Calculated properties

Crystal & Space group & System & Method & Calculated band gap [eV] \\
\hline
trigonal V$_{5}$Nb$_{5}$K$_{6}$O$_{28}$ & P31m, #157 & - & DFT (r2SCAN) & 2.5 \\
cubic ZnNiLi$_{2}$Sb$_{2}$ & F$\bar{4}$3m, #216 & - & DFT (r2SCAN) & 0.0 \\
tetragonal BiOS & I4/mmm, #139 & - & hybrid DFT (HSE06) & 1.1 \\
rhombohedral Ta$_{4}$Hf$_{8}$Sc$_{4}$C$_{15}$ & R$\bar{3}$m, #166 & - & DFT (r2SCAN) & 0.0 \\
monoclinic W$_{2}$ScTlO$_{8}$ & P2/c, #13 & - & hybrid DFT (HSE06) & 3.7 \\
orthorhombic CaKSF & Pnma, #62 & - & hybrid DFT (HSE06) & 4.1 \\
orthorhombic Rb$_{3}$PO$_{4}$ & Pmmn, #59 & - & hybrid DFT (HSE06) & 5.5 \\
tetragonal Hf$_{2}$Ba$_{3}$K$_{2}$O$_{5}$ClF$_{5}$ & P4mm, #99 & - & hybrid DFT (HSE06) & 4.8 \\
pyrite FeS$_{2}$ & Pa$\bar{3}$, #205 & - & DFT (r2SCAN) & 0.9 \\
phenacite-type MoLi$_{2}$O$_{4}$ & - & - & hybrid DFT (HSE06) & 6.1 \\
tetragonal Be$_{5}$Sb$_{2}$Te$_{4}$ & I$\bar{4}$m2, #119 & - & hybrid DFT (HSE06) & 0.9 \\
tetragonal Al$_{2}$SbP & I$\bar{4}$2d, #122 & - & DFT (r2SCAN) & 1.5 \\
tetragonal In$_{2}$Mg & I4$_{1}$/amd, #141 & without spin polarization & r²SCAN+rVV10 & 0.0 \\
trigonal Pt$_{2}$NiS$_{6}$ & P$\bar{3}$1m, #162 & - & hybrid DFT (HSE06) & 0.6 \\
monoclinic Mo$_{3}$O$_{2}$S$_{4}$ & Cm, #8 & - & evGW0 & 1.6 \\
cubic VTl$_{3}$O$_{4}$ & I$\bar{4}$3m, #217 & - & DFT (LDA) & 2.3 \\